First-principles data

| formula | space group | case | theory | result |
|---|---|---|---|---|
| Ag2Li2TiS4 | I-42m | -2% uniaxial strain along [001] | HSE06 | calculated Eg^dir 3.182 eV; median optical transition energy E_med 5.900 eV |
| Zr2WTiTe8 | C2/m | -1.5% biaxial strain in the (100) plane | r2SCAN+rVV10 | d_max from Zr to its first coordination shell 2.881 Å; (100) out-of-plane strain 1.125 % |